PBEsol ΔSCF on r²SCAN+rVV10 geometries gives a C atom (bonded to 2 H, C and Si) of intact adsorbed (3-aminopropyl)triethoxysilane on adsorbate-free Mo (110) facet (surface coverage 0.65 nm⁻²) (remark: its lab check passed, but had no case like this) a C 1s core-level binding energy (CLBE, Fermi-level reference, aligned to one measured peak) of 284.85 eV.
B2GP-PLYP-D3(BJ)//ωB97X-D3(BJ) gives the gas-phase dissociative electron attachment e⁻ + AsMe2(OtBu) → AsMe2 + OtBu⁻ (remark: not checked against measurements) a reaction threshold energy from thermochemistry at 0 K of 1.35 eV.
r²SCAN-D4//ωB97X-D3(BJ) (ωB97X-V for some structures) predicts that the product complex of the gas-phase ligand exchange NiCl2 + Al(N(CH3)2)3 → Ni(N(CH3)2)Cl + Al(N(CH3)2)2Cl (triplet) (remark: not checked against measurements) has a 298 K enthalpy referenced to the isolated reactants of -246.2 kJ mol⁻¹.
optB88-vdW on rev-vdW-DF2 geometries predicts that an ordered monolayer of the alcohol C8H18O (R-OH → RO* + H*, R = octyl, H* on a surface anion) on unmodified MgO (100) surface (grafting density 3.79 molecules/nm², 1 per simulation cell) (remark: this kind of calculation missed its lab check; such changes were mostly too negative; protons moved, so the layer isn't quite the equation's product) has a Φ_coated − Φ_uncoated (step in E_vac at zero band bending) of -0.50 eV.
TASK on r²SCAN geometries predicts that Zn2SnO4 (P4122) doped with Hf on 3.12% of the Zn sites (7.7×10²⁰ cm⁻³) (charge-neutral periodic doping, site bonded to 6 oxygen atoms, cell fixed to the undoped r2SCAN lattice, no spin-orbit interaction) (remark: not checked against measurements) has a Fermi-surface band velocity as a fraction of the undoped band's, corrected for folding by the dopant superlattice of 0.99, a retained spectral weight (unfolded band, Fermi surface) of 98 %, a Hf-projected weight of the band at EF of 0.6 % and a site-projected band weight at the Fermi surface (replaced atom, before doping) of 0.5 %.
RPBE predicts that W diffusion along the Σ5(210)[001] STGB in fcc Rh (remark: the same calculation in r2SCAN missed its lab check) has an activation energy for diffusion along [001] (including any defect formation energy) of 2.02 eV, an activation energy for diffusion along [1-20] (including any defect formation energy) of 2.40 eV, a minimum activation energy over directions, referenced to bulk diffusion of -1.88 eV and a minimum Qgb plus segregation energy, relative to lattice diffusion of -1.94 eV.
HSE06 hybrid DFT gives Fe on Ga's site next to interstitial F in wurtzite GaN in P63mc (charge -1, spin 5/2, about Cs symmetry, nucleus: N with 3 Ga at 1.90 to 1.99 Å and 1 Fe at 2.04 Å, 2.04 Å from the atom with the most spin, mean of 2 alike) a principal component of A(¹⁴N) with the smallest absolute value of 4.14 MHz, an intermediate-magnitude principal value of the ¹⁴N hyperfine tensor of 4.60 MHz, a ¹⁴N HFC tensor principal value of greatest magnitude of 8.41 MHz and a core-polarization contribution to the ¹⁴N isotropic hyperfine coupling constant of -1.45 MHz.
G0W0@ωB97X-D3(BJ)//ωB97X-D3(BJ) predicts that gaseous Pt(C2Me2)(CO)2 (name: (2-butyne)dicarbonylplatinum) (remark: not checked against measurements) has a binding energy of occupied level 13, counted from the highest, with levels of like energy grouped of 16.6 eV, a binding energy of occupied level 14, counted from the highest, with levels of like energy grouped of 16.6 eV, a binding energy of occupied level 15, counted from the highest, with levels of like energy grouped of 19.2 eV, a binding energy of occupied level 16, counted from the highest, with levels of like energy grouped of 22.0 eV, a binding energy of occupied level 17, counted from the highest, with levels of like energy grouped of 23.6 eV and a binding energy of occupied level 18, counted from the highest, with levels of like energy grouped of 25.0 eV.
harmonic transition-state theory on RPBE//rev-vdW-DF2 gives the reaction Si2H6* → 2 SiH3* on Si-terminated NiSi2(111) precovered with 15.6 Ni per nm² (1.15 nm² cell) (remark: the surface itself rearranges; an adsorbate has partly split) a log₁₀ of the forward rate constant kf (s⁻¹) at 200 °C of 9.1, a log₁₀ of the forward rate constant kf (s⁻¹) at 300 °C of 9.9 and a log₁₀ of the forward rate constant kf (s⁻¹) at 400 °C of 10.5.
r²SCAN + harmonic transition-state theory gives a C dangling bond (backed by three Si, a C adatom on the hollow site) near the interface of SiO2 on the polar faces of 4H-SiC (model 3) (0.5 Å into the amorphous SiO2 from interface 1, the Si face, (0001), of 4H-SiC against SiO2, total charge 0, reaction: C• + H2 → C-H + H) (remark: one path at one site in one model; the products have a lower arrangement; only H's modes are counted; no tunnelling; the same calculation in HSE06 missed its lab check) a reverse-rate isotope ratio, H over D, at T = 125 °C of 2.2 and a reverse-rate isotope ratio, H over D, at T = 400 °C of 1.8.
GGA-PBEsol gives the band of the bend of SiH bonded to three Ir (the lower in wavenumber of 2 such; one mode per cell) at the reacting site after the step SiH2Cl* → SiH2* + Cl* (earlier: SiH2Cl2 dissociates at its bond to Cl) on bare (111)-oriented Ir (1.0 nm² per periodic cell) (remark: such values missed their lab check in r2SCAN+rVV10; one H had left the Si atom beforehand, which the equation doesn't show; the product may have lower forms) a harm. freq. of 500 cm⁻¹.
r²SCAN+rVV10//rev-vdW-DF2 gives H2* → 2 H* on CO-precovered Ru(0001) (5.9 CO/nm²) (slab cell with a surface area of 1.02 nm²) (remark: the same calculation in rev-vdW-DF2 missed its lab check on clean surfaces' barriers) an activation barrier relative to the adsorbed reactant of 0.03 eV, a reverse activation barrier from the separately adsorbed products of 0.75 eV, a saddle-point energy with respect to the gaseous reactant of -0.59 eV and a coverage-induced shift of the transition-state energy from its clean-surface value, both relative to the gas phase of 0.08 eV.
HSE06 hybrid DFT predicts that an oxygen vacancy near the a-SiO2/β-Ga2O3(-201) interface (layer: amorphous SiO2, distance from interface 1: 3.0 Å, bonded atoms: 2 Si) (remark: one site in one model) has an integrated spin density in charge state 0 of 0.00 Bohr magnetons and a R_min(Si-Si) across the vacancy (charge 0) of 2.39 angstrom.
rev-vdW-DF2 predicts that the IrCl(CO)3* → Ir(CO)3* + Cl* elementary reaction on Si-terminated IrSi ((011) facet, axes b < a < c) with an H precoverage of 10.2 per nm² (slab cell with a surface area of 1.57 nm²) (remark: this method missed its lab check on clean surfaces' barriers; the layer rearranges into a higher form than its reference, and a lower one may exist) has an activation barrier relative to the adsorbed reactant of 0.46 eV and a coverage-induced shift of the transition-state energy from its clean-surface value, both relative to the gas phase of 0.99 eV.
r2SCAN meta-GGA gives SiC (carborundum) in F-43m, No. 216 (isotropic in-plane tensile strain, (110) orientation, out-of-plane lattice spacing optimized) an interatomic distance of the most elongated Si-C neighbor pair at 10% applied biaxial strain of 2.075 angstrom, an interatomic distance of the most elongated Si-C neighbor pair at 12% applied biaxial strain of 2.120 angstrom, an interatomic distance of the most elongated Si-C neighbor pair at 14% applied biaxial strain of 2.168 angstrom, an interatomic distance of the most elongated Si-C neighbor pair at 16% applied biaxial strain of 2.219 angstrom, an interatomic distance of the most elongated Si-C neighbor pair at 18% applied biaxial strain of 2.274 angstrom and an interatomic distance of the most elongated Si-C neighbor pair at 20% applied biaxial strain of 2.332 angstrom.
optB88-vdW//rev-vdW-DF2 predicts that the reaction Al(CH3)3* → Al(CH3)2* + CH3* on Al/Rh-terminated RhAl(110) precovered with 15.8 Rh per nm² (1.01 nm² cell) (remark: the same calculation in rev-vdW-DF2 missed its lab check on clean surfaces' barriers; only an estimate, as no saddle converged; the clean surface's value is doubtful; further bonds break past the saddle) has a coverage-induced shift of the transition-state energy from its clean-surface value, both relative to the gas phase of -1.02 eV.
rev-vdW-DF2 gives Ni(tmeda)Cl2* + AlH2* → Ni(tmeda)Cl* + AlH2Cl* on Ni2Al3(10-11) (Al-terminated) (tmeda: tetramethylethylenediamine) (remark: a lower path, on which other bonds change too, may exist) a Ni-Cl bond length in the transition state (breaking bond) of 3.21 angstrom, a TS Cl···Al distance (bond formation) of 2.80 angstrom, a modulus of the imaginary harmonic frequency of the transition structure on a rigid slab of 119 cm⁻¹, a net charge on the adsorbate at the saddle point (Bader partitioning) of -3.47 e and a change in forward activation energy on including zero-point energy of -0.01 eV.
r²SCAN+rVV10//rev-vdW-DF2 gives Al(N(CH3)2)2(MeCp) adsorbed on Al-terminated D023-ZrAl3(110) (remark: the same calculation in rev-vdW-DF2 missed its lab check) an adsorption energy E_ads (negative = bound) of -3.21 eV and a formation energy taking Al(s), CH4(g), NH3(g) and H2(g) as the reference states of 7.82 eV.
r2SCAN meta-GGA predicts that ZnO (hexagonal, P63mc) with 6.25% Tl occupancy on the Zn site (2.6×10²¹ cm⁻³) (regularly spaced neutral dopants, constrained to the pristine r2SCAN cell, no SO coupling) (remark: not checked against measurements) has a doping-induced valence band edge shift (aligned at the host cores) of 0.016 eV, a Bloch spectral weight of the VB edge of 88 %, a Tl contribution to the valence band maximum of 0.3 %, a host-core-aligned shift of the conduction band minimum (CBM) with doping of -0.675 eV, a spectral weight PKm(k) of the conduction band edge state of 80 % and a Tl character of the CBM of 20 %.
r²SCAN on a learned potential's geometries gives an additional F atom in a-Hf41Si11N48 (mean of the per-cell values) (remark: a learned potential made the glass) a mean jump length along the easiest percolating path of 2.0 angstrom.
r²SCAN+rVV10 predicts that an unsupported 8-cation-layer (001) slab cleaved from ferroelectric o-Hf0.5Zr0.5O2 (Pca21) (polarization along c, alternating Hf and Zr planes, 1×2 supercell, 1 O²⁻ moved from the negative to the positive surface per 53 Å² cell) (remark: not checked against measurements) has a ΔE_vac (P+ surface minus P− surface) of -0.49 eV.
r²SCAN+rVV10 with spin–orbit coupling predicts that Si substituting for W adjacent to V_Se in free-standing monolayer 2H-WSe2 (remark: such values missed their lab check) has a (+1/0) CTL above the VBM of -0.13 eV, a (+1/0) CTL below the CBM of 1.54 eV, a Fermi-level position of the +1/0 charge-state transition, with the vacuum level as zero of -5.22 eV, a (0/-1) CTL above the VBM of 0.78 eV, a (0/-1) CTL below the CBM of 0.63 eV and a Fermi-level position of the 0/-1 charge-state transition, with the vacuum level as zero of -4.31 eV.
r²SCAN on HSE06 geometries gives C on Si's site next to Ti on Si's site in beta-Si3N4 in P63/m (charge -1, spin 1/2, about Cs symmetry, nucleus: Si with 4 N at 1.67 to 1.75 Å, 3.01 Å from the atom with the most spin, mean of 2 alike) a Voronoi spin population of the atom of 0.006 electrons.
r²SCAN on HSE06 geometries gives a pair made of a titanium dopant on an aluminum site and interstitial hydrogen in wurtzite aluminium nitride (charge -2, spin 1, about Cs symmetry, nucleus: Al with 4 N at 1.84 to 1.93 Å, 3.04 Å from the atom with the most spin, mean of 2 alike) a ²⁷Al CQ of -5.89 MHz and a Voronoi spin population of the atom of 0.032 electrons.